InGe2 (space group C2/m) by MACE-MPA-0 (machine-learned potential) -> maximum zone-centre vibrational frequency of the computational cell 126.4 1/cm
copper zirconium selenide Cu2ZrSe3 (space group C2/m, monoclinic) by HSE06 -> maximum zone-centre vibrational frequency of the computational cell 278.0 1/cm
SnSiGe2 (space group P-4m2) by HSE06 -> maximum zone-centre vibrational frequency of the computational cell 384.8 1/cm, mixing energy relative to SiGe and SnGe in the F-43m structure 49.41 meV/atom
CoPt2Ni intermetallic (space group C2/m, monoclinic) by MACE-MPA-0 (machine-learned potential) -> maximum zone-centre vibrational frequency of the computational cell 228.4 1/cm
LuScS2BrCl (space group Pmm2, orthorhombic) by rVV10 -> maximum zone-centre vibrational frequency of the computational cell 344.8 1/cm, mixing energy relative to LuScS2Br2 and LuScS2Cl2 in the Pmm2 structure 4.725 meV/atom
LiCaRuGa3 intermetallic (space group R3m, rhombohedral) by PET-OMat-S (machine-learned potential) -> maximum zone-centre vibrational frequency of the computational cell 338.0 1/cm, mixing energy relative to Ca2RuGa3 and Li2RuGa3 in the R-3m structure -10.96 meV/atom
ZrNbGa4 intermetallic (space group F-43m, cubic) by PBEsol -> maximum zone-centre vibrational frequency of the computational cell 323.5 1/cm, Poisson's ratio (Voigt–Reuss–Hill average) 0.273, longitudinal acoustic velocity (polycrystalline average) 5.395 km s⁻¹, S-wave velocity of the polycrystalline material 3.014 km s⁻¹, Debye temperature from elastic wave velocities 397.3 K
CaCo2SiSb (space group Fmm2) by SevenNet-l3i5 (machine-learned potential) -> maximum zone-centre vibrational frequency of the computational cell 344.8 1/cm